Computed values

[rev-vdW-DF2//r2SCAN+rVV10] C2H6 adsorbed on α-quartz SiO2(0001) with 9.7 × 10¹⁴ geminal silanols per cm², coverage 0.70 per nm², intact (remark: the same calculation in r2SCAN+rVV10 missed its lab check): E_slab+ads − E_slab − E_ads,free = -0.17 eV